Simulation summary

Compound  Case  Theory  Remark  non-dissociative adsorption energy (negative if bound) [eV]
amorphous Al2O3 with 7.2 OH per nm²  MoOF4 adsorbed on a full inhibitor layer of aniline (bound by aniline + OH* → C6H6N* + H2O; 4.5 per nm²), less one molecule per cell,, 1.11 nm² cell  optB88-vdW//r2SCAN+rVV10  not checked against measurements; one patch of a glass that a learned potential made; the adsorbed precursor has a lower state, perhaps behind a barrier; the slab has a lower form  -1.21
Cu$_2$O(100) surface bearing 5.6 bridging OH groups per nm², representing the native oxide of copper  H2O adsorbed on a full inhibitor layer of acetylacetone (enol) (bound by Hacac + OH* → C5H7O2* + H2O; 2.8 per nm²), 1.43 nm² cell  rev-vdW-DF2//r2SCAN+rVV10  r2SCAN+rVV10 missed its lab check on layers' densities and losses  -0.44
bare Mo(110) slab  acetic acid adsorbed, 1.12 nm² cell  optB88-vdW//r2SCAN+rVV10  not checked against measurements; the adsorbed molecule has a nearly broken bond  -1.72
bare Cu(111) slab  aniline adsorbed, 0.88 nm² cell  r2SCAN+rVV10  -  -1.18
methylated a-SiO$_2$ (SiOCH model) with 2.8 Si-CH$_3$ and 1.4 OH per nm²  H2O adsorbed on a full inhibitor layer of (dimethylamino)trimethylsilane (bound by SiMe3(NMe2) + H* → SiC3H9* + C2H7N; 0.7 per nm²), 1.45 nm² cell  ωB97M-V//r2SCAN+rVV10  r2SCAN+rVV10 missed its lab check on layers' densities and losses; one patch of a glass that a learned potential made; the slab may have a lower form  -0.32
amorphous HfO$_2$ surface with an OH density of 6.7 nm⁻²  tetrakis(ethylmethylamido)hafnium adsorbed on a full inhibitor layer of (dimethylamino)trimethylsilane (bound by SiMe3(NMe2) + H* → SiC3H9* + C2H7N; 2.5 per nm²), less one molecule per cell,, 1.19 nm² cell  optB88-vdW//r2SCAN+rVV10  not checked against measurements; crowded by its periodic images; one patch of a glass that a learned potential made  -1.57
bare Ru(0001)  bis(cyclopentadienyl)ruthenium adsorbed on a full inhibitor layer of (dimethylamino)trimethylsilane (bound by SiMe3(NMe2) → SiC5H14N* + ½ H2; 1.9 per nm²), less one molecule per cell,, 1.57 nm² cell  optB88-vdW//r2SCAN+rVV10  not checked against measurements  -0.81
a-Si$_3$N$_4$ with 4.3 NH$_2$/nm² and 4.3 NH/nm²  1-octanethiol adsorbed, 2.33 nm² cell  r2SCAN+rVV10  not checked against measurements; one patch of a glass that a learned potential made; the slab has a lower form  -1.03
native oxide of Co metal (wurtzite CoO(0001) model, 5.7 bridging OH groups per nm²)  acetic acid adsorbed, 1.40 nm² cell  optB88-vdW//r2SCAN+rVV10  not checked against measurements; this method nearly closes the oxide's gap  -0.78
bare W(110) slab  bis(ethylbenzene)molybdenum adsorbed on a full inhibitor layer of acetylacetone (enol) (bound by Hacac → C5H7O2* + ½ H2; 2.7 per nm²), 1.48 nm² cell  r2SCAN+rVV10  not checked against measurements  -0.76
amorphous WO3 with 4.1 OH per nm² (a model of tungsten's native oxide)  tetrakis(dimethylamido)hafnium adsorbed on a full inhibitor layer of trimethoxy(propyl)silane (bound by Si(nPr)(OMe)3 + H* → SiC5H13O2* + CH4O; 2.0 per nm²), less one molecule per cell,, 1.46 nm² cell  rev-vdW-DF2//r2SCAN+rVV10  not checked against measurements; one patch of a glass that a learned potential made  -1.01
Si(100)-(2×1), with one H on each dimer atom  bis(ethylbenzene)molybdenum adsorbed, 1.18 nm² cell  rev-vdW-DF2//r2SCAN+rVV10  not checked against measurements; a structure isn't fully relaxed; an electron probably moves on adsorption; crowded by its periodic images  -0.72